Simulation summary

We ran DFT-PBEsol on the band of the bend of OH bonded to Si (mixed with the Si-O stretch of OH bonded to Si; the higher in wavenumber of 2 such; one mode per cell) at the reacting site before the step O-HfCl3* + tBuOH → O-HfCl2(OtBu)* + HCl (earlier: HfCl4 binds at O-H and loses Cl as HCl) on α-cristobalite SiO2(101) surface with 4.9 single silanol groups per nm² (1.6 nm² cell) (remark: such values missed their lab check in r2SCAN+rVV10) and found that its harmonic vibrational frequency is 908 cm-1.